DFT results

(1̄11) facet of monoclinic HfO₂ bearing 2.3 terminal and 2.3 bridging hydroxyl (OH) groups per square nanometer, reaction [C4H9S]* + HfCl4 → Cl* + [C4H9S]HfCl3* at a full inhibitor layer of butanethiol (bound by BuSH + OH* → C4H9S* + H2O; 3.8 per nm²), 1.31 nm² supercell by rev-vdW-DF2//r²SCAN+rVV10 (remark: not checked against measurements; in the adsorbed product the ligand only bridges to the surface) → reaction energy from the separated reactants to the adsorbed products -1.35 eV
amorphous SiO₂ surface bearing 4.1 OH groups per nm², reaction O-[C3H9Si]* + AlH3(NMe3) → O-AlH2(NMe3)* + [C3H9Si]H (AlH3(NMe3) = trihydrido(trimethylamine)aluminium) at a full inhibitor layer of (dimethylamino)trimethylsilane (bound by SiMe3(NMe2) + H* → SiC3H9* + C2H7N; 2.8 per nm²), less one molecule per cell,, 1.45 nm² supercell by optB88-vdW//r²SCAN+rVV10 (remark: not checked against measurements; one patch of a glass that a learned potential made; the slab has a lower form) → reaction energy from the separated reactants to the adsorbed products -1.10 eV, ΔE, separated reactants → separated products -0.35 eV
amorphous Al₂O₃ surface bearing 7.2 OH groups per nm², reaction O-H* + MoO2(acac)2 → O-MoO2(acac)* + Hacac (MoO2(acac)2 = bis(acetylacetonato)dioxomolybdenum) at a full inhibitor layer of bis(dimethylamino)dimethylsilane (bound by SiMe2(NMe2)2 + H* → SiC4H12N* + C2H7N; 1.8 per nm²), less one molecule per cell,, 1.11 nm² supercell by optB88-vdW//r²SCAN+rVV10 (remark: not checked against measurements; one patch of a glass that a learned potential made; the slab has a lower form) → reaction energy from the separated reactants to the adsorbed products -1.90 eV, ΔE, separated reactants → separated products -0.94 eV
NH₂/H-terminated Si(100)-(2×1) (one of each per dimer, all NH₂ on the same side of the dimer row), reaction Si-H* + HfCp(NMe2)3 → Si-Hf(C5H5)(NMe2)2* + HNMe2 (HfCp(NMe2)3 = (cyclopentadienyl)tris(dimethylamido)hafnium), 1.18 nm² supercell by optB88-vdW//r²SCAN+rVV10 (remark: not checked against measurements) → reaction energy from the separated reactants to the adsorbed products -0.24 eV, ΔE, separated reactants → separated products 0.05 eV, gaseous product desorption energy 0.29 eV
TiN(111), with a full layer of NH in the places of the next N, reaction Mo(CO)6 → Mo(CO)5* + CO, 0.93 nm² cell by r²SCAN+rVV10 (remark: not checked against measurements) → reaction energy from the separated reactants to the adsorbed products 0.45 eV, ΔE, separated reactants → separated products 0.65 eV, gaseous product desorption energy 0.20 eV
clean ruthenium (0001) surface, reaction Ru(acac)3 → C15H20O6Ru* + H* (by C-H scission; Ru(acac)3 = tris(acetylacetonato)ruthenium) at a full inhibitor layer of butanethiol (bound by BuSH → C4H9S* + ½ H2; 5.7 per nm²), less one molecule per cell,, 1.57 nm² supercell by optB88-vdW//r²SCAN+rVV10 (remark: not checked against measurements; a product has no bond to the surface, and might desorb) → reaction energy from the separated reactants to the adsorbed products -0.47 eV
bare W(110), reaction C2H6Si* → CH3* + CH3Si* at a full inhibitor layer of dichlorodimethylsilane (bound by SiMe2Cl2 → SiC2H6* + 2 Cl*; 2.0 per nm²), 1.48 nm² cell by optB88-vdW//r²SCAN+rVV10 (remark: r2SCAN+rVV10 missed its lab check on layers' densities and losses; other bonds change too; the products may lie far above their lowest places) → reaction energy excluding product desorption -0.06 eV
clean molybdenum (110) surface, reaction Ta(NtBu)(NMe2)3 → Ta(NtBu)(NMe2)2* + NMe2* (Ta(NtBu)(NMe2)3 = (tert-butylimido)tris(dimethylamido)tantalum) at a full inhibitor layer of (dimethylamino)trimethylsilane (bound by SiMe3(NMe2) → SiC5H14N* + ½ H2; 2.0 per nm²), 1.54 nm² supercell by optB88-vdW//r²SCAN+rVV10 (remark: not checked against measurements; the inhibitors move aside, over an unknown barrier) → reaction energy from the separated reactants to the adsorbed products 1.08 eV
OH-terminated hexagonal La₂O₃(0001) at a coverage of 10.0 OH nm⁻², reaction O-H* + Ru(EtCp)2 → O-Ru(EtCp)* + EtCpH (Ru(EtCp)2 = bis(ethylcyclopentadienyl)ruthenium) at a full inhibitor layer of aniline (bound by aniline + OH* → C6H6N* + H2O; 3.3 per nm²), less one molecule per cell,, 1.20 nm² supercell by r²SCAN+rVV10 (remark: not checked against measurements; other bonds change too; the slab has a lower form; the surface has many forms, and lower ones may exist) → reaction energy from the separated reactants to the adsorbed products 1.46 eV, ΔE, separated reactants → separated products 1.86 eV
clean cobalt (0001) surface, reaction [C3H9O3Si]* + HfCl4 → Cl* + [C3H9O3Si]HfCl3* at a full inhibitor layer of trimethoxy(propyl)silane (bound by Si(nPr)(OMe)3 → SiC6H15O3* + ½ H2; 1.4 per nm²), less one molecule per cell,, 1.47 nm² supercell by rev-vdW-DF2//r²SCAN+rVV10 (remark: not checked against measurements) → reaction energy from the separated reactants to the adsorbed products -2.49 eV
clean copper (111) surface, reaction HfCp(NMe2)3 → Hf(C5H5)(NMe2)2* + NMe2* (HfCp(NMe2)3 = (cyclopentadienyl)tris(dimethylamido)hafnium) at a full inhibitor layer of (dimethylamino)dimethyl(octyl)silane (bound by SiMe2(nOct)(NMe2) → SiC12H28N* + ½ H2; 1.3 per nm²), 1.48 nm² supercell by r²SCAN+rVV10 (remark: not checked against measurements) → reaction energy from the separated reactants to the adsorbed products 1.60 eV
clean platinum (111) surface, reaction Ru(acac)3 → C15H20O6Ru* + H* (by C-H scission; Ru(acac)3 = tris(acetylacetonato)ruthenium), 1.67 nm² supercell by optB88-vdW//r²SCAN+rVV10 (remark: not checked against measurements; its electronic state is in doubt) → reaction energy from the separated reactants to the adsorbed products -2.38 eV